Simulation summary

At the r²SCAN level, cleavage fracture along a (111) sheet of B_i defects in Cu in Fm-3m (4.52 B per nm² or 1 per 4 primitive cells of the plane, neutral cell, cut between atomic planes 2.06 Å apart) shows a rigid decohesion energy at an opening of 0.25 Å of 0.263 J m-2, a rigid decohesion energy at an opening of 0.45 Å of 0.689 J m-2, a rigid decohesion energy at an opening of 0.58 Å of 1.000 J m-2, a rigid decohesion energy at an opening of 0.65 Å of 1.170 J m-2, a rigid decohesion energy at an opening of 0.9 Å of 1.741 J m-2 and a rigid decohesion energy at an opening of 1.4 Å of 2.606 J m-2.